When Te on C's site in 3C-SiC in F-43m (charge +2, no free-carrier scattering) is calculated with r²SCAN + T-matrix and Boltzmann transport (remark: this method missed its lab check on dopants that give free carriers; the defect's scattering is probably a little low; may not be converged in the phonon mesh), the lattice thermal conductivity at 300 K (1e17 defects/cm³) is 499 W/(m K), the lattice thermal conductivity at 300 K (1e18 defects/cm³) is 467 W/(m K), the lattice thermal conductivity at 300 K (1e19 defects/cm³) is 363 W/(m K) and the lattice thermal conductivity at 300 K (1e20 defects/cm³) is 177 W/(m K).

When As in an interstitial position in 2H-AlN (charge -1, no free-carrier scattering, 1e20 defects/cm³, averaged over directions) is calculated with r²SCAN + T-matrix and Boltzmann transport (remark: this method missed its lab check on dopants that give free carriers; the defect's scattering is probably a little low; rough, as an atom is too loosely held to be harmonic), the lattice thermal conductivity at 300 K (with only the defect's force-constant change, as if it had no mass) is 81.3 W/(m K).

We ran r²SCAN + T-matrix and Boltzmann transport on V_O in β-Ga<sub>2</sub>O<sub>3</sub> in C2/m (threefold (two tetrahedral Ga neighbors) O site, neutral, 1e20 defects/cm³, axes b < c < a) (remark: this method missed its lab check; a lower structure may have been missed; this charge state may not be the stable one) and found that its lattice thermal conductivity at 300 K (along a) is 12.8 W/(m K), its lattice thermal conductivity at 300 K (along b) is 20.8 W/(m K) and its lattice thermal conductivity at 300 K (perpendicular to a and b) is 16.6 W/(m K).

When Zr on In's site in ZnInGaO4 in R3m (ordered model, charge +1, no free-carrier scattering, 1e20 defects/cm³, averaged over directions) is calculated with HSE06 (partly with r²SCAN force constants) + T-matrix and Boltzmann transport (remark: the same calculation in r2SCAN missed its lab check on dopants that give free carriers; the defect's scattering is probably a little low; the change in the bonds probably reaches beyond the atoms calculated; the real, disordered material conducts heat much less well), the lattice thermal conductivity at 300 K (free paths limited by boundaries to 20 nm) is 5.58 W/(m K), the lattice thermal conductivity at 300 K (free paths limited by boundaries to 100 nm) is 9.94 W/(m K) and the lattice thermal conductivity at 300 K (free paths limited by boundaries to 1000 nm) is 16.7 W/(m K).

When a substitutional Ir dopant in cubic diamond (C) (charge +1, no free-carrier scattering, 1e20 defects/cm³) is calculated with HSE06 (partly with r²SCAN force constants) + T-matrix and Boltzmann transport (remark: the same calculation in r2SCAN missed its lab check on dopants that give free carriers; from a small supercell, whose images affect the defect strongly), the lattice thermal conductivity at 300 K (free paths limited by boundaries to 20 nm) is 65.1 W/(m K), the lattice thermal conductivity at 300 K (free paths limited by boundaries to 100 nm) is 183 W/(m K) and the lattice thermal conductivity at 300 K (free paths limited by boundaries to 1000 nm) is 355 W/(m K).

We ran PBEsol (partly with r²SCAN force constants) + T-matrix and Boltzmann transport on Ge-site Re in zincblende GeSi (ordered model, charge -1, no free-carrier scattering, 1e20 defects/cm³) (remark: the same calculation in r2SCAN missed its lab check on dopants that give free carriers; the real, disordered material conducts heat much less well) and found that its lattice thermal conductivity at 300 K (with only the defect's mass change) is 46.2 W/(m K) and its lattice thermal conductivity at 300 K (with only the defect's force-constant change) is 71.6 W/(m K).

When As-site I in cubic GaAs (charge +2, no free-carrier scattering, 1e20 defects/cm³) is calculated with HSE06 (partly with r²SCAN force constants) + T-matrix and Boltzmann transport (remark: the same calculation in r2SCAN missed its lab check on dopants that give free carriers; the defect's scattering is probably a little low), the lattice thermal conductivity at 300 K (with only the defect's force-constant change) is 27.5 W/(m K).

We ran r²SCAN + T-matrix and Boltzmann transport on a substitutional N dopant in diamond cubic Si in Fd-3m (charge -1, N relaxed off the site, no free-carrier scattering, 1e20 defects/cm³) (remark: this method missed its lab check on dopants that give free carriers) and found that its lattice thermal conductivity at 300 K (free paths limited by boundaries to 20 nm) is 12.6 W/(m K), its lattice thermal conductivity at 300 K (free paths limited by boundaries to 100 nm) is 22.9 W/(m K) and its lattice thermal conductivity at 300 K (free paths limited by boundaries to 1000 nm) is 35.2 W/(m K).

When O on N's site in wurtzite GaN in P63mc (charge +1, no free-carrier scattering, 1e20 defects/cm³) is calculated with PBEsol (partly with r²SCAN force constants) + T-matrix and Boltzmann transport (remark: the same calculation in r2SCAN missed its lab check on dopants that give free carriers; the defect's scattering is probably a little low), the lattice thermal conductivity at 300 K (perpendicular to c) is 186 W/(m K) and the lattice thermal conductivity at 300 K (along c) is 179 W/(m K).

When O-site P in α-Al<sub>2</sub>O<sub>3</sub> in R-3c (charge +5, P relaxed off the site, like an interstitial beside a vacancy, no free-carrier scattering, 1e20 defects/cm³, averaged over directions) is calculated with HSE06 (partly with r²SCAN force constants) + T-matrix and Boltzmann transport (remark: the same calculation in r2SCAN missed its lab check on dopants that give free carriers; the defect's scattering is probably a little low), the lattice thermal conductivity at 300 K (with only the defect's force-constant change) is 23.4 W/(m K).